monoclinic indium protactinium bromide InPaBr₆ (C2/m) by r2SCAN+rVV10 → average atomic basin volume of indium from Bader analysis 31.1 Å³, average atomic basin volume of protactinium from Bader analysis 19.0 Å³, average atomic basin volume of bromine from Bader analysis 40.0 Å³
monoclinic C₈H₁₆CaO₉P₂ (C2/c) by r2SCAN+rVV10 → average atomic basin volume of calcium from Bader analysis 11.9 Å³, average atomic basin volume of hydrogen from Bader analysis 4.3 Å³, average atomic basin volume of carbon from Bader analysis 11.1 Å³, average atomic basin volume of phosphorus from Bader analysis 3.5 Å³, average atomic basin volume of oxygen from Bader analysis 17.5 Å³
Sr3In2GeSi (Imm2) by DFT-r2SCAN → average atomic basin volume of strontium from Bader analysis 22.1 Å³, average atomic basin volume of indium from Bader analysis 32.8 Å³, average atomic basin volume of germanium from Bader analysis 40.7 Å³, average atomic basin volume of silicon from Bader analysis 40.2 Å³
tetragonal Sc₃FeRu₄ intermetallic (P4/mmm) by DFT-r2SCAN → average atomic basin volume of scandium from Bader analysis 9.8 Å³, average atomic basin volume of iron from Bader analysis 11.1 Å³, average atomic basin volume of ruthenium from Bader analysis 20.8 Å³
trigonal Ti₃VGa₂ intermetallic (P3̄m1) by DFT-r2SCAN → average atomic basin volume of titanium from Bader analysis 11.9 Å³, average atomic basin volume of vanadium from Bader analysis 14.9 Å³, average atomic basin volume of gallium from Bader analysis 21.2 Å³
Pd6AuAs (C2/m) by DFT-r2SCAN → average atomic basin volume of palladium from Bader analysis 15.3 Å³, average atomic basin volume of gold from Bader analysis 18.0 Å³, average atomic basin volume of arsenic from Bader analysis 13.7 Å³
orthorhombic Gd₂Ir₃Al₉ intermetallic (Cmcm) by DFT-r2SCAN → average atomic basin volume of gadolinium from Bader analysis 17.3 Å³, average atomic basin volume of iridium from Bader analysis 38.0 Å³, average atomic basin volume of aluminum from Bader analysis 9.4 Å³
Pb2YAlS5 (Cmc21) by DFT-r2SCAN → average atomic basin volume of lead from Bader analysis 24.8 Å³, average atomic basin volume of yttrium from Bader analysis 14.3 Å³, average atomic basin volume of aluminum from Bader analysis 5.3 Å³, average atomic basin volume of sulfur from Bader analysis 30.1 Å³
tetragonal Y₅Ru₂Pt intermetallic (I4/mcm) by DFT-r2SCAN → average atomic basin volume of yttrium from Bader analysis 17.9 Å³, average atomic basin volume of ruthenium from Bader analysis 29.7 Å³, average atomic basin volume of platinum from Bader analysis 41.4 Å³
rhombohedral CuAu₃Zn₄ intermetallic (R3̄m) by DFT-r2SCAN → average atomic basin volume of copper from Bader analysis 13.2 Å³, average atomic basin volume of gold from Bader analysis 20.0 Å³, average atomic basin volume of zinc from Bader analysis 11.5 Å³
orthorhombic indium vanadium bromide InVBr₃ (Pnma) by r2SCAN+U+rVV10 → average atomic basin volume of indium from Bader analysis 28.6 Å³, average atomic basin volume of vanadium from Bader analysis 12.3 Å³, average atomic basin volume of bromine from Bader analysis 32.3 Å³
ZnCl2 (P21/c) by r2SCAN+rVV10 → average atomic basin volume of zinc from Bader analysis 12.3 Å³, average atomic basin volume of chlorine from Bader analysis 29.7 Å³
monoclinic tantalum telluride TaTe₃ (P2₁/m) by r2SCAN+rVV10 → average atomic basin volume of tantalum from Bader analysis 15.6 Å³, average atomic basin volume of tellurium from Bader analysis 32.5 Å³
triclinic manganese sulfide Mn₃S₄ (P1̄) by DFT-r2SCAN → average atomic basin volume of manganese from Bader analysis 10.8 Å³, average atomic basin volume of sulfur from Bader analysis 25.2 Å³
tetragonal CrNiRh₆ intermetallic (P4/mmm) by DFT-r2SCAN → average atomic basin volume of chromium from Bader analysis 9.4 Å³, average atomic basin volume of nickel from Bader analysis 10.4 Å³, average atomic basin volume of rhodium from Bader analysis 14.4 Å³
tetragonal CePd₂Ga₂ intermetallic (P4/nmm) by DFT-r2SCAN → average atomic basin volume of cerium from Bader analysis 21.4 Å³, average atomic basin volume of palladium from Bader analysis 21.6 Å³, average atomic basin volume of gallium from Bader analysis 15.9 Å³
Ca2RuPtSn4 (Amm2) by DFT-r2SCAN → average atomic basin volume of calcium from Bader analysis 14.1 Å³, average atomic basin volume of ruthenium from Bader analysis 23.3 Å³, average atomic basin volume of platinum from Bader analysis 26.6 Å³, average atomic basin volume of tin from Bader analysis 25.5 Å³
orthorhombic yttrium zinc germanide Y₂Zn₃Ge₄ (Cmce) by DFT-r2SCAN → average atomic basin volume of yttrium from Bader analysis 16.1 Å³, average atomic basin volume of zinc from Bader analysis 14.7 Å³, average atomic basin volume of germanium from Bader analysis 23.0 Å³
tetragonal Sr₄HgTl₃ intermetallic (I4/mmm) by DFT-r2SCAN → average atomic basin volume of strontium from Bader analysis 21.9 Å³, average atomic basin volume of mercury from Bader analysis 41.7 Å³, average atomic basin volume of thallium from Bader analysis 45.1 Å³
monoclinic rubidium vanadium chloride Rb₃VCl₆ (C2/c) by r2SCAN+U+rVV10 → average atomic basin volume of rubidium from Bader analysis 27.4 Å³, average atomic basin volume of vanadium from Bader analysis 9.4 Å³, average atomic basin volume of chlorine from Bader analysis 31.6 Å³
monoclinic cesium cadmium sulfide Cs₂Cd₂S₃ (C2/m) by r2SCAN+rVV10 → average atomic basin volume of cesium from Bader analysis 38.1 Å³, average atomic basin volume of cadmium from Bader analysis 20.3 Å³, average atomic basin volume of sulfur from Bader analysis 32.8 Å³
monoclinic titanium tin vanadium sulfide TiSn₂V₂S₆ (C2/m) by DFT-r2SCAN → average atomic basin volume of titanium from Bader analysis 8.8 Å³, average atomic basin volume of tin from Bader analysis 26.9 Å³, average atomic basin volume of vanadium from Bader analysis 9.7 Å³, average atomic basin volume of sulfur from Bader analysis 24.6 Å³
C7H11ClN2O2S (P-1) by r2SCAN+rVV10 → average atomic basin volume of carbon from Bader analysis 8.3 Å³, average atomic basin volume of hydrogen from Bader analysis 5.5 Å³, average atomic basin volume of oxygen from Bader analysis 14.2 Å³, average atomic basin volume of nitrogen from Bader analysis 13.5 Å³, average atomic basin volume of sulfur from Bader analysis 25.3 Å³, average atomic basin volume of chlorine from Bader analysis 34.8 Å³
Nb6RhGa (Pm-3) by DFT-r2SCAN → average atomic basin volume of niobium from Bader analysis 16.3 Å³, average atomic basin volume of rhodium from Bader analysis 21.0 Å³, average atomic basin volume of gallium from Bader analysis 17.9 Å³